{"compound": "bilayer of GaSe-type Ga2SeTe (Te-Ga-Ga-Se from the bottom) on SnSe2 midway between AbC AccA and AbC BaaB stacking", "system": "registry given bottom first, anions in caps, strained to a shared lattice constant a", "method": "r2SCAN+rVV10", "remark": "not checked against measurements; rough, as the gap is nearly or fully closed", "energy relative to AbC AccA stacking [meV per unit cell]": 23.51, "interlayer distance between facing atomic planes [angstrom]": 3.480, "electrostatic potential jump from the vacuum below to the vacuum above [mV]": -128.4}
{"compound": "a bilayer of GaSe-type GaInSe2 (Se-Ga-In-Se from the bottom) on ZrSe2 midway between AbC AccA and AbC BaaB stacking", "system": "sites lettered from the bottom, anions in capitals, strained to a common lattice", "method": "rev-vdW-DF2", "remark": "not checked against measurements; sensitive to the choice of valence shells", "energy relative to AbC AccA stacking [meV per unit cell]": 21.84, "interlayer distance between facing atomic planes [angstrom]": 3.220}
{"compound": "a bilayer of GaSe-type Ga2SSe (S-Ga-Ga-Se from the bottom) on HfS2 in AbC BaaB stacking", "system": "sites lettered from the bottom, anions in capitals, strained to a common lattice", "method": "optB86b-vdW", "remark": "not checked against measurements; sensitive to the choice of valence shells", "energy relative to AbC AccA stacking [meV per unit cell]": 9.88, "interlayer distance between facing atomic planes [angstrom]": 3.098}
{"compound": "bilayer of GaSe-type GaInSe2 (Se-In-Ga-Se from the bottom) on SnSe2 midway between AbC AccA and AbC BaaB stacking", "system": "registry given bottom first, anions in caps, strained to a shared lattice constant a", "method": "optB86b-vdW", "remark": "not checked against measurements; sensitive to the choice of valence shells", "energy relative to AbC AccA stacking [meV per unit cell]": 21.97, "interlayer distance between facing atomic planes [angstrom]": 3.180}